Relaxed structures from a DFT study of these cases:
- tetrakis(dimethylamido)hafnium adsorbed on a full inhibitor layer of FC6H4NH2 (bound by FC6H4NH2 → C6H5NF* + ½ H2; 2.7 per nm²) on bare W(110)
- the reaction Hf(NMe2)4 → C8H23HfN4* + H* (by C-H scission; Hf(NMe2)4 = tetrakis(dimethylamido)hafnium) at a full inhibitor layer of FC6H4NH2 (bound by FC6H4NH2 → C6H5NF* + ½ H2; 2.7 per nm²) on bare W(110)
- tetrakis(dimethylamido)hafnium adsorbed on a full inhibitor layer of FC6H4NH2 (bound by FC6H4NH2 → C6H5NF* + ½ H2; 2.7 per nm²), less one molecule per cell, on bare W(110)
- the reaction Hf(NMe2)4 → C8H23HfN4* + H* (by C-H scission; Hf(NMe2)4 = tetrakis(dimethylamido)hafnium) at a full inhibitor layer of FC6H4NH2 (bound by FC6H4NH2 → C6H5NF* + ½ H2; 2.7 per nm²), less one molecule per cell, on bare W(110)

They can include metastable forms and reference structures, such as a clean host or a free molecule. Learned potentials proposed many of the starting structures, and made any amorphous part.

A slab (C26F3H39HfN7W84), relaxed in r2SCAN+rVV10 with the first 42 atoms held:
160
Lattice="12.9382 0 0 -5.9863 11.47 0 0 0 27.5" pbc="T T F"
W 3.862 0.273 6
W 11.586 0.819 6
W 6.373 1.365 6
W 1.159 1.912 6
W 8.883 2.458 6
W 3.669 3.004 6
W -1.545 3.55 6
W 6.179 4.096 6
W 0.965 4.643 6
W 8.69 5.189 6
W 3.476 5.735 6
W -1.738 6.281 6
W 5.986 6.827 6
W 0.772 7.374 6
W 8.497 7.92 6
W 3.283 8.466 6
W -1.931 9.012 6
W 5.793 9.558 6
W 0.579 10.104 6
W -4.635 10.651 6
W 3.09 11.197 6
W 0 0 8.235
W 7.724 0.546 8.235
W 2.51 1.092 8.235
W 10.235 1.639 8.235
W 5.021 2.185 8.235
W -0.193 2.731 8.235
W 7.531 3.277 8.235
W 2.317 3.823 8.235
W 10.042 4.37 8.235
W 4.828 4.916 8.235
W -0.386 5.462 8.235
W 7.338 6.008 8.235
W 2.124 6.554 8.235
W -3.09 7.101 8.235
W 4.635 7.647 8.235
W -0.579 8.193 8.235
W 7.145 8.739 8.235
W 1.931 9.285 8.235
W -3.283 9.832 8.235
W 4.441 10.378 8.235
W -0.772 10.924 8.235
W 3.839 0.269 10.439
W 0.796 7.38 10.444
W 3.291 8.482 10.427
W 11.59 0.8 10.478
W 6.362 1.366 10.519
W 1.144 1.899 10.474
W 8.863 2.462 10.491
W 3.655 3.007 10.462
W -1.555 3.519 10.477
W 6.163 4.103 10.468
W 0.953 4.625 10.467
W 8.679 5.185 10.483
W 3.479 5.738 10.477
W -1.734 6.268 10.484
W 6.012 6.828 10.455
W 8.526 7.905 10.461
W -1.927 9.025 10.481
W 5.799 9.557 10.459
W 0.596 10.121 10.514
W -4.652 10.631 10.45
W 3.081 11.211 10.501
W 2.502 1.102 12.559
W 4.957 2.2 12.622
W 4.792 4.896 12.61
W -0.396 5.42 12.598
W 7.321 6.044 12.605
W 2.116 6.527 12.577
W 1.978 9.288 12.647
W 10.202 1.6 12.676
W -0.262 2.771 12.706
W 7.444 3.297 12.742
W 2.27 3.813 12.664
W 10.008 4.428 12.736
W -3.028 7.174 12.706
W 4.607 7.598 12.696
W -0.434 8.168 12.663
W 7.171 8.725 12.655
W -3.24 9.781 12.672
W 4.501 10.304 12.692
W -5.913 11.455 12.709
W -0.904 11.004 12.753
W 7.754 0.562 12.869
N 11.48 2.196 14.388
N 1.534 10.402 14.41
C 10.167 2.702 14.57
C 6.339 7.648 14.633
C 0.231 9.811 14.596
C 9.128 1.623 14.745
C -2.419 8.624 14.67
C -2.208 10.129 14.662
C 7.727 2.067 14.819
H 2.023 3.466 14.763
C 4.88 7.614 14.801
C -1.197 7.805 14.817
C 4.217 8.906 14.781
C 7.059 8.889 14.833
C 6.352 10.136 14.791
C 9.918 4.109 14.888
C 8.504 4.443 14.869
C 0.091 8.401 14.891
C 4.906 10.181 14.871
C -0.867 10.72 14.87
N -5.878 11.331 14.925
H 11.708 1.405 14.995
C 7.464 3.476 14.952
H 6.817 6.734 14.999
H -4.893 11.084 15.031
H 8.245 5.431 15.238
H 3.212 8.852 15.177
H 7.012 1.443 15.346
H -1.34 6.821 15.251
H 0.938 7.833 15.259
H 8.012 8.869 15.329
H 2.107 10.427 15.254
H -2.969 10.642 15.255
H 9.416 0.857 15.461
H 3.771 1.845 15.463
H 4.492 10.958 15.502
H 5.267 0.026 15.615
F 6.334 3.842 15.637
H -2.378 4.626 15.592
F 4.402 6.704 15.736
C 1.625 3.371 15.834
H 0.563 3.617 15.771
F -3.265 8.25 15.778
N 1.862 2.07 16.334
H 2.167 4.165 16.371
C 3.281 1.814 16.457
H 3.465 0.828 16.89
H 3.788 2.565 17.082
Hf 0.491 0.83 17.305
H 10.025 2.77 17.341
H -1.206 3.221 17.344
H 6.323 9.392 17.346
N 11.38 1.144 17.464
H 9.411 0.367 17.603
H 7.734 8.362 17.565
C 11.008 2.514 17.765
N -4.836 10.433 17.815
C 7.239 9.273 17.93
H 4.718 10.659 17.871
C 10.419 0.23 18.038
H -2.993 9.43 18.085
H 2.131 3.348 18.571
C -3.606 10.213 18.554
H -3.015 11.129 18.612
H 10.963 2.7 18.849
H 6.952 9.089 18.978
H 10.305 0.374 19.125
N 0.959 1.697 19.104
C 1.713 2.874 19.458
H -3.815 9.897 19.588
H 12.769 0.174 20.026
H 1.088 3.621 19.976
H 2.546 2.637 20.14
C 0.386 1.082 20.285
H -0.308 1.757 20.809
H 1.163 0.793 21.011

A slab (C26F3H39HfN7W84), relaxed in r2SCAN+rVV10 with the first 42 atoms held:
160
Lattice="12.9382 0 0 -5.9863 11.47 0 0 0 27.5" pbc="T T F"
W 3.862 0.273 6
W 11.586 0.819 6
W 6.373 1.365 6
W 1.159 1.912 6
W 8.883 2.458 6
W 3.669 3.004 6
W -1.545 3.55 6
W 6.179 4.096 6
W 0.965 4.643 6
W 8.69 5.189 6
W 3.476 5.735 6
W -1.738 6.281 6
W 5.986 6.827 6
W 0.772 7.374 6
W 8.497 7.92 6
W 3.283 8.466 6
W -1.931 9.012 6
W 5.793 9.558 6
W 0.579 10.104 6
W -4.635 10.651 6
W 3.09 11.197 6
W 0 0 8.235
W 7.724 0.546 8.235
W 2.51 1.092 8.235
W 10.235 1.639 8.235
W 5.021 2.185 8.235
W -0.193 2.731 8.235
W 7.531 3.277 8.235
W 2.317 3.823 8.235
W 10.042 4.37 8.235
W 4.828 4.916 8.235
W -0.386 5.462 8.235
W 7.338 6.008 8.235
W 2.124 6.554 8.235
W -3.09 7.101 8.235
W 4.635 7.647 8.235
W -0.579 8.193 8.235
W 7.145 8.739 8.235
W 1.931 9.285 8.235
W -3.283 9.832 8.235
W 4.441 10.378 8.235
W -0.772 10.924 8.235
W 3.838 0.269 10.435
W 0.794 7.379 10.446
W 3.291 8.481 10.424
W -4.65 10.628 10.443
W 11.587 0.802 10.477
W 6.362 1.367 10.516
W 1.143 1.899 10.477
W 8.865 2.464 10.486
W 3.655 3.008 10.461
W -1.555 3.522 10.478
W 6.165 4.104 10.465
W 0.956 4.626 10.466
W 8.68 5.188 10.488
W 3.479 5.737 10.475
W -1.732 6.269 10.491
W 6.014 6.828 10.455
W 8.525 7.905 10.466
W -1.927 9.023 10.483
W 5.802 9.557 10.464
W 0.595 10.118 10.511
W 3.081 11.211 10.498
W 2.499 1.1 12.554
W 4.964 2.202 12.615
W 4.805 4.897 12.603
W -0.384 5.417 12.608
W 7.327 6.045 12.605
W 2.114 6.528 12.57
W 1.975 9.284 12.644
W 10.2 1.608 12.673
W -0.257 2.774 12.702
W 7.447 3.292 12.746
W 2.277 3.809 12.675
W 10.005 4.433 12.74
W -3.023 7.18 12.72
W 4.606 7.592 12.692
W -0.444 8.174 12.677
W 7.162 8.725 12.673
W -3.253 9.785 12.669
W 4.486 10.304 12.689
W -0.907 11.01 12.742
W -5.916 11.448 12.719
W 7.748 0.562 12.859
N 11.487 2.203 14.377
N 1.513 10.405 14.401
C 10.176 2.69 14.587
C 0.199 9.84 14.589
C -2.228 10.196 14.644
C 9.136 1.614 14.749
H 2.062 3.225 14.674
C 6.319 7.672 14.685
C -2.465 8.699 14.691
C 7.734 2.051 14.814
C 8.493 4.43 14.84
C 4.859 7.606 14.8
C -1.262 7.857 14.826
C 4.17 8.882 14.761
C 6.283 10.161 14.787
N 6.926 11.389 14.849
H 11.788 1.373 14.913
C 7.454 3.458 14.936
C 9.911 4.099 14.889
C 0.038 8.434 14.897
C 7.011 8.926 14.871
C 4.835 10.168 14.859
C -0.884 10.773 14.863
H 6.808 6.768 15.053
H 3.161 8.811 15.145
H -0.029 4.759 15.242
H 8.228 5.418 15.206
H 2.082 10.428 15.247
H -3.004 10.749 15.179
H 7.019 1.423 15.336
H -1.421 6.882 15.273
H 0.876 7.864 15.279
H 7.979 8.926 15.336
H -5.106 11.317 15.301
H 9.411 0.831 15.453
H 4.402 10.923 15.507
H 5.254 0.081 15.605
F 6.328 3.818 15.637
H -2.396 4.626 15.598
H 2.917 4.583 15.557
C 2.392 3.631 15.704
F 4.368 6.688 15.73
F -3.296 8.371 15.824
H 3.11 2.874 16.036
C 0.412 4.849 16.261
H 0.978 5.793 16.279
N 1.26 3.724 16.561
H 11.667 1.318 16.977
H -0.408 4.918 16.982
H -4.549 10.037 17.295
H 10.332 2.391 17.427
H -2.37 11.172 17.352
C 11.106 1.722 17.833
H 6.939 10.905 17.821
N 1.763 0.566 17.915
C -4.932 10.773 18.015
C 3.19 0.373 18.111
H 3.728 1.326 18.055
Hf 0.992 2.451 18.159
H 10.598 0.869 18.311
N -0.943 2.407 18.75
H 2.564 5.162 18.754
H -4.822 10.322 19.014
H -2.575 11.398 19.094
N 2.043 3.336 19.637
H 10.534 3.676 19.6
C 2.72 4.614 19.685
H 3.804 4.492 19.828
C 11.3 2.943 19.896
H 10.787 2.153 20.464
H 2.351 5.234 20.514
H -0.935 3.442 20.566
H 1.749 1.587 20.774
C 2.25 2.559 20.845
H 3.317 2.367 21.03
H 1.848 3.071 21.731

A slab (C26F3H39HfN7W84), relaxed in r2SCAN+rVV10 with the first 42 atoms held:
160
Lattice="12.9382 0 0 -5.9863 11.47 0 0 0 27.5" pbc="T T F"
W 3.862 0.273 6
W 11.586 0.819 6
W 6.373 1.365 6
W 1.159 1.912 6
W 8.883 2.458 6
W 3.669 3.004 6
W -1.545 3.55 6
W 6.179 4.096 6
W 0.965 4.643 6
W 8.69 5.189 6
W 3.476 5.735 6
W -1.738 6.281 6
W 5.986 6.827 6
W 0.772 7.374 6
W 8.497 7.92 6
W 3.283 8.466 6
W -1.931 9.012 6
W 5.793 9.558 6
W 0.579 10.104 6
W -4.635 10.651 6
W 3.09 11.197 6
W 0 0 8.235
W 7.724 0.546 8.235
W 2.51 1.092 8.235
W 10.235 1.639 8.235
W 5.021 2.185 8.235
W -0.193 2.731 8.235
W 7.531 3.277 8.235
W 2.317 3.823 8.235
W 10.042 4.37 8.235
W 4.828 4.916 8.235
W -0.386 5.462 8.235
W 7.338 6.008 8.235
W 2.124 6.554 8.235
W -3.09 7.101 8.235
W 4.635 7.647 8.235
W -0.579 8.193 8.235
W 7.145 8.739 8.235
W 1.931 9.285 8.235
W -3.283 9.832 8.235
W 4.441 10.378 8.235
W -0.772 10.924 8.235
W 3.838 0.266 10.434
W 0.793 7.381 10.447
W 3.295 8.471 10.44
W -4.653 10.627 10.441
W 11.587 0.8 10.466
W 6.363 1.364 10.509
W 1.148 1.91 10.476
W 8.866 2.464 10.479
W 3.653 3.005 10.453
W -1.551 3.527 10.472
W 6.166 4.103 10.457
W 0.955 4.634 10.475
W 8.681 5.192 10.484
W 3.476 5.733 10.478
W -1.73 6.272 10.494
W 6.011 6.831 10.471
W 8.523 7.908 10.466
W -1.927 9.021 10.481
W 5.8 9.554 10.47
W 0.598 10.116 10.51
W 3.082 11.21 10.499
W 2.503 1.102 12.546
W 4.953 2.186 12.602
W 4.818 4.862 12.583
W -0.389 5.401 12.629
W 7.363 6.057 12.612
W 2.12 6.526 12.607
W 10.194 1.613 12.664
W -0.28 2.756 12.682
W 7.426 3.3 12.727
W 10.01 4.428 12.733
W -3.031 7.186 12.722
W -0.448 8.185 12.653
W 7.175 8.728 12.689
W 1.974 9.286 12.651
W -3.252 9.781 12.668
W 4.49 10.323 12.684
W -5.914 11.457 12.694
W 2.23 3.767 12.776
W 4.629 7.617 12.753
W -0.914 11.003 12.75
W 7.743 0.563 12.855
H 3.772 6.214 13.595
N 11.468 2.217 14.379
N 1.5 10.415 14.405
C 1.483 5.361 14.528
C 10.154 2.712 14.565
C 0.19 9.84 14.591
C -2.238 10.147 14.643
C 9.115 1.628 14.728
C -2.456 8.644 14.671
N 0.047 0.007 14.842
C 7.716 2.064 14.798
C 8.462 4.447 14.751
H 0.396 5.393 14.82
C -1.237 7.828 14.807
C 6.374 7.782 14.806
C 4.22 9.019 14.796
C 6.343 10.261 14.788
H 11.758 1.395 14.928
C 7.424 3.469 14.897
N 2.055 4.035 14.922
C 9.886 4.12 14.866
C 4.926 7.767 14.887
C 0.05 8.43 14.878
C 7.073 9.03 14.901
C 4.896 10.294 14.855
C -0.906 10.749 14.874
H 4.07 4.804 14.993
H 8.188 5.439 15.105
H 1.999 6.179 15.062
H 6.852 6.889 15.2
H 3.217 8.951 15.193
H -3.025 10.671 15.182
H -5.005 11.359 15.215
H 7.001 1.435 15.319
H -1.387 6.848 15.252
H 0.904 7.887 15.257
H 2.062 10.455 15.256
H 9.391 0.856 15.445
H 8.043 9.047 15.362
H 3.865 3.114 15.457
C 3.412 4.101 15.519
H 4.477 11.066 15.489
H 5.22 0.059 15.617
H 10.501 4.633 15.595
F 6.34 3.832 15.672
F 4.393 6.886 15.834
F -3.282 8.294 15.813
H 2.805 1.306 15.969
H 3.407 4.451 16.564
Hf 0.996 3.711 16.844
C 2.654 1.082 17.031
H 0.482 6.634 17.048
H 2.25 0.061 17.108
H 11.86 1.555 17.108
H 10.291 2.383 17.118
N -0.972 3.647 17.395
H 3.641 1.077 17.517
H 2.098 7.195 17.505
N 1.753 2.035 17.639
C 11.294 2.37 17.567
H 10.177 4.729 17.723
C 1.253 6.565 17.823
H -1.28 5.675 17.903
N 1.665 5.193 18.038
C -1.719 4.691 18.072
H 11.168 2.133 18.635
H 0.827 7.007 18.735
H 3.577 5.68 18.791
H 0.863 0.687 19.005
C 1.377 1.657 18.989
C 2.681 5.103 19.067
H 2.983 4.066 19.22
H -1.75 4.521 19.16
H 0.706 2.402 19.426
H 2.259 1.579 19.64
H 2.317 5.5 20.025

A slab (C26F3H39HfN7W84), relaxed in r2SCAN+rVV10 with the first 42 atoms held:
160
Lattice="12.9382 0 0 -5.9863 11.47 0 0 0 27.5" pbc="T T F"
W 3.862 0.273 6
W 11.586 0.819 6
W 6.373 1.365 6
W 1.159 1.912 6
W 8.883 2.458 6
W 3.669 3.004 6
W -1.545 3.55 6
W 6.179 4.096 6
W 0.965 4.643 6
W 8.69 5.189 6
W 3.476 5.735 6
W -1.738 6.281 6
W 5.986 6.827 6
W 0.772 7.374 6
W 8.497 7.92 6
W 3.283 8.466 6
W -1.931 9.012 6
W 5.793 9.558 6
W 0.579 10.104 6
W -4.635 10.651 6
W 3.09 11.197 6
W 0 0 8.235
W 7.724 0.546 8.235
W 2.51 1.092 8.235
W 10.235 1.639 8.235
W 5.021 2.185 8.235
W -0.193 2.731 8.235
W 7.531 3.277 8.235
W 2.317 3.823 8.235
W 10.042 4.37 8.235
W 4.828 4.916 8.235
W -0.386 5.462 8.235
W 7.338 6.008 8.235
W 2.124 6.554 8.235
W -3.09 7.101 8.235
W 4.635 7.647 8.235
W -0.579 8.193 8.235
W 7.145 8.739 8.235
W 1.931 9.285 8.235
W -3.283 9.832 8.235
W 4.441 10.378 8.235
W -0.772 10.924 8.235
W 3.838 0.267 10.435
W 3.296 8.471 10.439
W -4.652 10.627 10.439
W 11.585 0.8 10.465
W 6.362 1.363 10.508
W 1.149 1.91 10.477
W 8.864 2.464 10.48
W 3.655 3.004 10.453
W -1.55 3.528 10.473
W 6.165 4.105 10.458
W 0.957 4.631 10.479
W 8.682 5.193 10.484
W 3.477 5.732 10.478
W -1.732 6.274 10.489
W 6.013 6.833 10.471
W 0.791 7.378 10.45
W 8.523 7.909 10.466
W -1.926 9.02 10.482
W 5.8 9.554 10.468
W 0.598 10.115 10.511
W 3.082 11.21 10.5
W 2.5 1.101 12.547
W 4.949 2.192 12.606
W 4.819 4.867 12.585
W -0.381 5.396 12.634
W 7.365 6.059 12.614
W 2.122 6.538 12.602
W 10.192 1.613 12.666
W -0.287 2.745 12.683
W 7.423 3.298 12.722
W 10.013 4.426 12.725
W -3.02 7.185 12.723
W -0.448 8.188 12.664
W 7.179 8.73 12.686
W 1.976 9.287 12.651
W -3.253 9.782 12.668
W 4.491 10.321 12.685
W -0.913 11.004 12.749
W -5.918 11.462 12.689
W 2.231 3.765 12.78
W 4.63 7.615 12.751
W 7.745 0.559 12.855
H 3.765 6.212 13.607
N 11.453 2.227 14.384
C 1.344 5.334 14.449
N 1.496 10.403 14.406
C 10.138 2.721 14.562
C 0.18 9.834 14.586
C -2.245 10.17 14.646
C 9.099 1.635 14.725
C 8.44 4.453 14.74
C -2.476 8.672 14.681
N 0.03 0.03 14.832
C 7.699 2.07 14.799
H 0.259 5.397 14.764
C -1.27 7.84 14.812
C 6.409 7.806 14.81
C 4.234 9.011 14.796
C 6.334 10.282 14.781
H 11.746 1.41 14.939
C 7.406 3.473 14.895
N 1.929 4.036 14.922
C 9.866 4.129 14.856
H 1.863 6.195 14.917
C 4.963 7.77 14.879
C 0.026 8.426 14.887
C 7.083 9.062 14.898
C 4.888 10.296 14.857
C -0.906 10.758 14.871
H 8.164 5.447 15.09
H 3.842 4.977 15.235
H 6.897 6.925 15.218
H 3.232 8.927 15.195
H -3.025 10.706 15.185
H -5.023 11.387 15.209
H 6.984 1.437 15.317
H -1.43 6.869 15.269
H 0.861 7.879 15.304
H 2.055 10.437 15.259
H 9.376 0.866 15.444
H 8.053 9.104 15.357
H 3.785 3.227 15.494
H 4.459 11.063 15.49
H 5.23 0.061 15.619
F 6.303 3.84 15.639
C 3.235 4.157 15.617
H 10.478 4.648 15.581
F 4.459 6.884 15.838
F -3.301 8.327 15.819
H 2.507 1.447 15.865
H 3.144 4.364 16.711
H 2.325 6.612 16.825
C 2.486 1.166 16.927
Hf 0.937 3.748 16.869
H 2.129 0.128 16.993
H 10.268 2.261 17.139
H 11.856 1.465 17.182
H 3.525 1.174 17.291
N -1.026 3.56 17.433
C 11.26 2.275 17.611
H 10.079 4.611 17.601
N 1.627 2.046 17.693
H -1.403 5.592 17.858
C 2.01 6.535 17.865
C -1.844 4.606 18.022
N 1.308 5.294 18.127
H 1.371 7.402 18.091
H 2.919 6.624 18.477
H 11.108 2.055 18.68
H 1.023 0.538 19.031
C 1.433 1.558 19.041
H -1.958 4.462 19.108
C 0.942 5.217 19.53
H 2.376 1.529 19.604
H 0.733 2.192 19.585
H 0.362 4.316 19.735
H 0.329 6.08 19.825
H 1.831 5.205 20.175
